Compound	Symmetry	Theory	Result
lithium chromate(V)	Pmn21, #31	r2SCAN	largest atomic moment 0.76 μB
Rb2CdSi4S10	I-4	r²SCAN+rVV10	net moment 0.0 μB per atom